DFT results

r²SCAN+DMFT at 600 K with no U on the anions, paramagnetic, from the conductivity under 0.5 eV gives TiScN2 [#123] (double counting: following, bands: r2scan, kelvin: 600, wavelength: 633) a DMFT plasma frequency from the optical conductivity below 0.5 eV of 5.45 eV.

r²SCAN+DMFT at 600 K with no U on the anions and a fixed double counting, paramagnetic, from the conductivity under 0.5 eV gives Co2MnVSb2 [#115] (double counting: fixed, bands: r2scan, kelvin: 600, wavelength: 5000) a DMFT plasma frequency from the optical conductivity below 0.5 eV of 1.92 eV.

r²SCAN+DMFT at 600 K with no U on the anions, paramagnetic, from the conductivity under 0.5 eV predicts that VO2 [#60] (double counting: following, bands: r2scan, kelvin: 600, wavelength: 633) has a DMFT plasma frequency from the optical conductivity below 0.5 eV of 2.83 eV.

r²SCAN+DMFT at 600 K with no U on the anions and a fixed double counting, paramagnetic, from the conductivity under 0.5 eV gives Mn3FeAs4 [P-3m1] (double counting: fixed, bands: r2scan, kelvin: 600, wavelength: 5000) a DMFT plasma frequency from the optical conductivity below 0.5 eV of 3.69 eV.

r²SCAN+DMFT at 600 K with no U on the anions, paramagnetic, from the conductivity under 0.5 eV predicts that VNiO3 [#2] (double counting: following, bands: r2scan, kelvin: 600, wavelength: 633) (remark: as a metal, which may be false) has a DMFT plasma frequency from the optical conductivity below 0.5 eV of 1.45 eV.

r²SCAN+DMFT at 600 K with no U on the anions and a fixed double counting, paramagnetic, from the conductivity under 0.5 eV gives CuMn2Te3 [Imm2] (double counting: fixed, bands: r2scan, kelvin: 600, wavelength: 5000) a DMFT plasma frequency from the optical conductivity below 0.5 eV of 2.36 eV.

r²SCAN+DMFT at 600 K with no U on the anions and a fixed double counting, paramagnetic, from the conductivity under 0.5 eV gives Fe12Dy2As7 [#174] (double counting: fixed, bands: r2scan, kelvin: 600, wavelength: 5000) a DMFT plasma frequency from the optical conductivity below 0.5 eV of 3.41 eV.

r²SCAN+DMFT at 600 K with no U on the anions, paramagnetic, from the conductivity under 0.5 eV gives Ti4Zn3N7 [#146] (double counting: following, bands: r2scan, kelvin: 600, wavelength: 5000) a DMFT plasma frequency from the optical conductivity below 0.5 eV of 1.83 eV.

r²SCAN+DMFT at 600 K with no U on the anions, paramagnetic, from the conductivity under 0.5 eV gives GeRu3O8 [#47] (double counting: following, bands: r2scan, kelvin: 600, wavelength: 633) (remark: as a metal, which may be false) a DMFT plasma frequency from the optical conductivity below 0.5 eV of 3.15 eV.

r²SCAN+DMFT at 600 K with no U on the anions and a fixed double counting, paramagnetic, from the conductivity under 0.5 eV gives CoSrN [#63] (double counting: fixed, bands: r2scan, kelvin: 600, wavelength: 5000) a DMFT plasma frequency from the optical conductivity below 0.5 eV of 2.12 eV.

r²SCAN+DMFT at 600 K with no U on the anions and a fixed double counting, paramagnetic, from the conductivity under 0.5 eV gives Co2Fe4Cs3As6 [#71] (double counting: fixed, bands: r2scan, kelvin: 600, wavelength: 5000) a DMFT plasma frequency from the optical conductivity below 0.5 eV of 2.25 eV.

r²SCAN+DMFT at 600 K with no U on the anions, paramagnetic, from the conductivity under 0.5 eV gives TiLaN2 [#59] (double counting: following, bands: r2scan, kelvin: 600, wavelength: 5000) a DMFT plasma frequency from the optical conductivity below 0.5 eV of 4.07 eV.